Formula & Symmetry & System & Theory & Remark & Work function (mean of the top and bottom faces) [eV] \\
\hline
tetragonal WSi$_2$ & I4/mmm & substrate-free layer, 1.14 nm thick, parallel to the (110) plane, 5 atomic planes, ordered array of 5.6 N adatoms per nm² on the upper surface & PBEsol on rescaled r²SCAN geometries & this method missed its lab check on elements' work functions & 4.91 \\